DFT results

Within hybrid DFT (HSE06), cubic strontium tin oxide is found to have a calculated band gap of 3.0 eV. When SrSnO3 (Pnma) is measured, the optical gap is 3.88 eV (298 K, direct allowed, undoped sample, UV-visible absorption).